{"compound": "YZrPd₆", "space_group": "#123", "system": "(111)-oriented surface", "method": "DFT-r2SCAN", "surface energy γ [J/m²]": 1.86}
{"compound": "InBP₂", "space_group": "#122", "system": "(110)-oriented surface", "method": "r²SCAN+rVV10", "surface energy γ [J/m²]": 1.06}
{"compound": "KTaO3", "space_group": "Pm-3m", "system": "(100) surface", "method": "DFT-r2SCAN", "remark": "may be polar", "surface energy γ [J/m²]": 1.49}
{"compound": "rubidium bismuth molybdate", "space_group": "#164", "system": "(101̄2)-oriented surface", "method": "DFT-r2SCAN", "surface energy γ [J/m²]": 0.17}
{"compound": "YGeI", "space_group": "#164", "system": "(0001)-oriented surface", "method": "DFT-r2SCAN", "surface energy γ [J/m²]": 0.02}
{"compound": "HgNiMn₂O₆", "space_group": "#12", "system": "(001)-oriented surface", "method": "r²SCAN+U", "surface energy γ [J/m²]": 0.70}
{"compound": "Si₁₂C₁₃P", "space_group": "#82", "system": "(210)-oriented surface", "method": "DFT-r2SCAN", "surface energy γ [J/m²]": 3.23}
{"compound": "TiNb₂", "space_group": "#69", "system": "(111)-oriented surface", "method": "r²SCAN+rVV10", "surface energy γ [J/m²]": 2.55}